{"formula": "trigonal SnPtS4", "sg": "#156", "case": "Bi_Pt, 1 of 4 replaced", "xc": "DFT (PBE)", "remark": "doubtful: it includes the strain energy of another functional's geometry", "substitutional energy [eV]": 1.5}
{"formula": "Y2AsBr3", "sg": "P4/mmm", "case": "Se substituting for As, 1 in 4", "xc": "DFT (PBEsol)", "substitutional energy [eV]": -1.8}
{"formula": "α-LiAlO2", "sg": "R-3m", "case": "N substituting for O, under -0.75% of biaxial strain in the (0001) plane ({111} on the underlying cubic axes), 1 in 14", "xc": "PBEsol+D3(BJ)", "remark": "doubtful: it includes the strain energy of another functional's geometry", "substitutional energy [eV]": 5.7}
{"formula": "trigonal TaMoS2Se2", "sg": "#156", "case": "P_S (next to 3 Ta), 1 of 8 replaced", "xc": "DFT-LDA", "substitutional energy [eV]": 2.3}
{"formula": "HfTe2", "sg": "P-3m1", "case": "Bi substituting for Te, 1 in 18", "xc": "optB88-vdW", "remark": "doubtful: it includes the strain energy of another functional's geometry", "substitutional energy [eV]": 1.7}
{"formula": "zinc-blende GaN", "sg": "F-43m", "case": "As substituting for N, 1 in 27", "xc": "DFT (PBEsol)", "substitutional energy [eV]": 3.4}
{"formula": "monoclinic ZnCr2O2Se2", "sg": "#8", "case": "Bi_Se (site 2 of 3), 1 of 8 replaced", "xc": "DFT (r2SCAN)", "remark": "doubtful: it includes the strain energy of another functional's geometry", "substitutional energy [eV]": 2.7}
{"formula": "tetragonal TiNiCu", "sg": "#107", "case": "Fe_Ni, 1 of 9 replaced", "xc": "DFT (PBE)", "remark": "doubtful: it includes the strain energy of another functional's geometry", "substitutional energy [eV]": 0.8}